The point defect In_C in Si2CN4 (Aea2, No. 41) was studied in hybrid DFT (HSE06), where its r_min(In–N), charge state q = -1 equals 1.87 Å, its off-centre displacement of the In atom at charge -1 equals 0.95 Å, its r_min(In–N), charge state q = -2 equals 1.99 Å, its off-centre displacement of the In atom at charge -2 equals 1.20 Å, its r_min(In–N), charge state q = -3 equals 1.98 Å and its off-centre displacement of the In atom at charge -3 equals 1.21 Å.